Computed values

Task: estimate the HSE result for TiWPtAl5 (space group Pmm2).
Answer: electronic density of states near the Fermi level (within about 0.2 eV) 0.413 states/eV per atom

Q: What does DFT-LDA give for Mg2NSc6 (space group Fm-3m)?
A: The electronic density of states near the Fermi level (within about 0.2 eV) is 1.217 states/eV per atom, the GH is 42.05 GPa, the VRH Young's modulus is 105.1 GPa, the elastic constant C11 is 102.2 GPa, the elastic constant C12 is 54.09 GPa and the elastic constant C44 is 61.13 GPa.

Q: What does revTPSS give for GaPt3Ti2 (space group P4/mmm) (remark: doubtful)?
A: The electronic density of states near the Fermi level (within about 0.2 eV) is 0.969 states/eV per atom.

Q: What does DFT-LDA give for Mn6N (space group P-31m)?
A: The electronic density of states near the Fermi level (within about 0.2 eV) is 1.035 states/eV per atom.

Q: What does WC give for Al5Si (space group Cmmm)?
A: The electronic density of states near the Fermi level (within about 0.2 eV) is 0.401 states/eV per atom.

Task: estimate the BEEF-vdW result for AlCuW2 (space group Pmmm).
Answer: electronic density of states near the Fermi level (within about 0.2 eV) 0.484 states/eV per atom

Q: What does MGGAC give for CuV5 (space group Cmmm)?
A: The electronic density of states near the Fermi level (within about 0.2 eV) is 0.998 states/eV per atom.

Q: What does HSE give for Ga2LaSi2Y (space group P-3m1) (on the lattice of LaYGa2Al2)?
A: The electronic density of states near the Fermi level (within about 0.2 eV) is 0.210 states/eV per atom.

Q: What does vdW-DF give for Ca2IrN2Rh (space group Pmmm)?
A: The electronic density of states near the Fermi level (within about 0.2 eV) is 0.452 states/eV per atom.

Task: estimate the MVS result for Cr5Pt (space group Cmmm) (remark: doubtful).
Answer: electronic density of states near the Fermi level (within about 0.2 eV) 0.457 states/eV per atom, spin polarization ratio near the Fermi energy 58.92 % and highest spin magnetic moment among all atomic sites 3.282 μB

Task: estimate the r²SCAN result for AgSnTi (space group F-43m) (remark: not the ground state).
Answer: electronic density of states near the Fermi level (within about 0.2 eV) 1.314 states/eV per atom, average vF 1.228 10⁵ m/s, spin polarization ratio near the Fermi energy 84.33 %, highest spin magnetic moment among all atomic sites 0.840 μB, polarization-averaged intraband plasma energy 2.023 eV and ρ × λ (directional average) 25.64 10⁻¹⁶ Ω m²

Task: estimate the r2SCAN-L result for Co2GaV (space group P4/mmm).
Answer: electronic density of states near the Fermi level (within about 0.2 eV) 0.693 states/eV per atom, average vF 2.117 10⁵ m/s, spin polarization ratio near the Fermi energy 95.13 % and highest spin magnetic moment among all atomic sites 0.828 μB